First-principles data

compound & symmetry & theory & result \\
\hline
Ca₈Ga₈O₁₉ (calcium gallium oxide) & #8 & DFT-r2SCAN & theoretical density 4.55 g/cm³; energy relative to competing phases 48 meV/atom; energy of cohesion 5.23 eV/atom \\
K3Ag2 & C2/c & revTPSS & theoretical density 2.88 g/cm³; D(EF) 0.36 per eV per atom \\